Calculated properties

ωB97M-V//ωB97X-D3(BJ) gives the reactant complex of the gas-phase protolysis SnCl2 + HN(CH3)2 → Sn(N(CH3)2)Cl + HCl (singlet) (remark: not checked against measurements) an enthalpy change from the free reactants at 298 K of -111.8 kJ/mol.
ωB97M-V//ωB97X-D3(BJ) gives the reactant complex of the gas-phase abstraction Cu(P(CH3)3)(acac) + CH3 → Cu(CH3C(O)CHC(CH2)O)(P(CH3)3) + CH4 (doublet; acac: acetylacetonate) (remark: not checked against measurements) an enthalpy change from the free reactants at 298 K of -61.4 kJ/mol.
ωB97M-V//ωB97X-D3(BJ) gives the reactant complex of the gas-phase ligand exchange Rh(hfac)(CO)2 + BH3 → RhH(CO)2 + BH2OC(CF3)(CHC(CF3)(O)) (singlet; hfac: hexafluoroacetylacetonate) (remark: not checked against measurements) an enthalpy change from the free reactants at 298 K of -35.4 kJ/mol.
ωB97M-V//ωB97X-D3(BJ) gives the reactant complex of the gas-phase protolysis Ta((CH3)3CN)(N(CH3)2)3 + CH3CH(CH3)OH → Ta(CH3CH(CH3)O)((CH3)3CN)(N(CH3)2)2 + HN(CH3)2 (multiplicity: singlet) (remark: not checked against measurements) an enthalpy change from the free reactants at 298 K of -34.7 kJ/mol.
ωB97M-V//ωB97X-D3(BJ) gives the product complex of the gas-phase protolysis Rh(EtCp)(cod) + HI → Rh(cod)I + EtCpH (singlet; EtCpH: 1-ethylcyclopentadiene, cod: 1,5-cyclooctadiene) (remark: not checked against measurements) an enthalpy change from the free reactants at 298 K of -41.1 kJ/mol.
r2SCAN-D4//ωB97X-D3(BJ) predicts that the reactant complex of the gas-phase ligand exchange NbCp(CO)4 + AlH3 → NbH(CO)4 + AlH2Cp (singlet) (remark: not checked against measurements) has an enthalpy change from the free reactants at 298 K of -41.4 kJ/mol.
PW6B95-D3(BJ)//ωB97X-D3(BJ) predicts that an intermediate in the Pt(SiCl3)Cl(CO)2 + HCl channel of the gas-phase PtCl2(CO)2 + SiHCl3 reaction (S = 0, has the new Pt–Si bond and the Pt–Cl bond to be cleaved, lacks the other reacting bonds) (remark: not checked against measurements) has an enthalpy change from the free reactants at 298 K of 41.5 kJ/mol.
ωB97M-V//ωB97X-D3(BJ) gives the reactant complex of the gas-phase reaction Hf(CH3O)3Cp + cyclo[NHSiH2NHSiH2] → Hf(NHSiH2NHSiH2OCH3)(CH3O)2Cp (singlet; second reactant: a molecular model of a silazane ring of two Si; surface modeled: silicon nitride) (remark: not checked against measurements; a structure keeps a stray imaginary mode) an enthalpy change from the free reactants at 298 K of -29.9 kJ/mol.
PW6B95-D3(BJ)//ωB97X-D3(BJ) gives the product complex for the gas-phase ligand-exchange reaction RhF6 + TiCl4 → RhClF5 + TiCl3F (on the quartet potential energy surface) (remark: not checked against measurements) an enthalpy change from the free reactants at 298 K of -216.1 kJ/mol.
PW6B95-D3(BJ)//ωB97X-D3(BJ) predicts that the pre-reactive complex of the abstraction MoOCl3 + SiCl3 → MoOCl2 + SiCl4 in the gas phase (2S+1 = 3) (remark: not checked against measurements) has an enthalpy change from the free reactants at 298 K of -55.3 kJ/mol.
ωB97M-V//ωB97X-D3(BJ) gives the pre-reaction complex of the gas-phase protolysis MoOCl3 + HCOOH → MoO(HCOO)Cl2 + HCl (doublet state) (remark: not checked against measurements) an enthalpy change from the free reactants at 298 K of -91.2 kJ/mol.
PW6B95-D3(BJ)//ωB97X-D3(BJ) gives the reactant complex of the gas-phase oxidative addition Rh(EtCp)(CO) + SiH2Cl2 → RhH(SiHCl2)(EtCp)(CO) (multiplicity: singlet) (remark: not checked against measurements) an enthalpy change from the free reactants at 298 K of -83.4 kJ/mol.
r2SCAN-D4//ωB97X-D3(BJ) predicts that an intermediate of the gas-phase reaction Al(CH3CH(CH3)O)(CH3)2 + Si(OH)3(Si(OH)3) → Al(CH3CH(CH3)O)(Si(OH)3)(CH3) + Si(OH)3(CH3) (singlet, whose only reacting bonds are the old Si-Si and the new Si-C; second reactant: a molecular model of an oxygen vacancy, which is an Si-Si bond; surface modeled: silica) (remark: not checked against measurements) has an enthalpy change from the free reactants at 298 K of -124.9 kJ/mol.
ωB97M-V//ωB97X-D3(BJ) predicts that the reactant complex of the gas-phase abstraction Co(Me-amd)2 + CH3 → Co(CH3NC(CH3)NCH2)(Me-amd) + CH4 (triplet; Me-amd: N,N'-dimethylacetamidinate) (remark: not checked against measurements) has an enthalpy change from the free reactants at 298 K of -64.6 kJ/mol.
r2SCAN-D4//ωB97X-D3(BJ) predicts that an intermediate of the gas-phase silylation Hf(N(CH3)2)4 + SiH2Cl2 → Hf(N(CH3)2)3(SiHCl2) + HN(CH3)2 (singlet, whose only reacting bonds are the old Hf-N and the new H-N) (remark: not checked against measurements) has an enthalpy change from the free reactants at 298 K of 12.9 kJ/mol.
ωB97M-V//ωB97X-D3(BJ) gives an intermediate of the gas-phase ligand exchange WH3(O)Cl + BH3 → WH4(O) + BH2Cl (singlet, with both the old and the new bonds) (remark: not checked against measurements) an enthalpy change from the free reactants at 298 K of -96.5 kJ/mol.
ωB97M-V//ωB97X-D3(BJ) predicts that the reactant complex of the gas-phase abstraction Sc(N(CH3)2)3 + OH → Sc(CH3NCH2)(N(CH3)2)2 + H2O (doublet) (remark: not checked against measurements) has an enthalpy change from the free reactants at 298 K of -303.0 kJ/mol.
PBE0-D3(BJ)//ωB97X-D3(BJ) predicts that the product complex of the gas-phase ligand exchange Al(CH3CH(CH3)O)(CH3)2 + In(CH3)3 → Al(CH3)3 + In(CH3CH(CH3)O)(CH3)2 (singlet) (remark: not checked against measurements) has an enthalpy change from the free reactants at 298 K of -104.0 kJ/mol.
ωB97M-V//ωB97X-D3(BJ) gives the pre-reaction complex of the gas-phase insertion RhCl(CO)2 + SiHCl → Rh(SiHCl2)(CO)2 (multiplicity: singlet) (remark: not checked against measurements) an enthalpy change from the free reactants at 298 K of -204.7 kJ/mol.
ωB97M-V//ωB97X-D3(BJ) predicts that an intermediate of the gas-phase oxidative addition TaHCp2 + SiH4 → TaH2(SiH3)Cp2 (S = 1, with both the original and the newly formed bonds) (remark: not checked against measurements; strong spin-orbit coupling is left out) has an enthalpy change from the free reactants at 298 K of 76.9 kJ/mol.
PBE0-D3(BJ)//ωB97X-D3(BJ) gives the product complex for the gas-phase ligand-exchange reaction NbH2F3 + SiH4 → NbH3F2 + SiH3F (multiplicity: singlet) (remark: not checked against measurements) an enthalpy change from the free reactants at 298 K of -23.8 kJ/mol.
PW6B95-D3(BJ)//ωB97X-D3(BJ) gives the product adduct of the vapor-phase abstraction step Ti(CH3)Cl3 + SiCl3 → Ti(CH3)Cl2 + SiCl4 (doublet state) (remark: not checked against measurements) an enthalpy change from the free reactants at 298 K of -75.2 kJ/mol.
PW6B95-D3(BJ)//ωB97X-D3(BJ) predicts that the pre-reaction complex of the gas-phase protolysis Sc(CH3O)2Cl + CH3OH → Sc(CH3O)3 + HCl (multiplicity: singlet) (remark: not checked against measurements) has an enthalpy change from the free reactants at 298 K of -102.4 kJ/mol.
PW6B95-D3(BJ)//ωB97X-D3(BJ) predicts that the product complex of the gas-phase ligand exchange Ti(CH3)2F2 + Al(CH3)3 → Ti(CH3)3F + Al(CH3)2F (singlet) (remark: not checked against measurements) has an enthalpy change from the free reactants at 298 K of -100.1 kJ/mol.
r2SCAN-D4//ωB97X-D3(BJ) gives the reactant complex of the gas-phase ligand exchange Sc(Me-amd)Cp2 + BH3 → ScHCp2 + BH2N(C(CH3)(NCH3))(CH3) (singlet; Me-amd: N,N'-dimethylacetamidinate) (remark: not checked against measurements) an enthalpy change from the free reactants at 298 K of -99.4 kJ/mol.
ωB97M-V//ωB97X-D3(BJ) gives the pre-reaction complex of the gas-phase protolysis Ta(CH3)3Cl2 + HCOOH → Ta(HCOO)(CH3)2Cl2 + CH4 (multiplicity: singlet) (remark: not checked against measurements) an enthalpy change from the free reactants at 298 K of -39.7 kJ/mol.
PW6B95-D3(BJ)//ωB97X-D3(BJ) gives the reactant complex of the gas-phase abstraction Ti(CH3CH(CH3)O)4 + CH3 → Ti(CH3CH(CH3)O)3(CH3C(CH3)O) + CH4 (doublet state) (remark: not checked against measurements) an enthalpy change from the free reactants at 298 K of -6.6 kJ/mol.
r2SCAN-D4//ωB97X-D3(BJ) predicts that the reactant complex of the gas-phase abstraction Cu(P(CH3)3)(acac) + OH → Cu(CH3C(O)CHC(CH2)O)(P(CH3)3) + H2O (doublet; acac: acetylacetonate) (remark: not checked against measurements) has an enthalpy change from the free reactants at 298 K of -206.2 kJ/mol.
PW6B95-D3(BJ)//ωB97X-D3(BJ) predicts that the reactant complex of the gas-phase abstraction Ti(CH3)2Cp2 + Cl → Ti(CH2)(CH3)Cp2 + HCl (doublet) (remark: not checked against measurements) has an enthalpy change from the free reactants at 298 K of -66.1 kJ/mol.
ωB97M-V//ωB97X-D3(BJ) predicts that the product adduct of the vapor-phase abstraction step TiF4 + GeH3 → TiF3 + GeH3F (doublet state) (remark: not checked against measurements) has an enthalpy change from the free reactants at 298 K of -65.8 kJ/mol.
r2SCAN-D4//ωB97X-D3(BJ) gives the product complex for the gas-phase protonolysis reaction ZrF4 + HBr → ZrBrF3 + HF (multiplicity: singlet) (remark: not checked against measurements) an enthalpy change from the free reactants at 298 K of -13.1 kJ/mol.
PBE0-D3(BJ)//ωB97X-D3(BJ) predicts that the product complex of the gas-phase ligand exchange Ni(CH2CHCH2)Cp + GeH4 → NiHCp + GeH3CH2CHCH2 (multiplicity: singlet) (remark: not checked against measurements) has an enthalpy change from the free reactants at 298 K of -4.5 kJ/mol.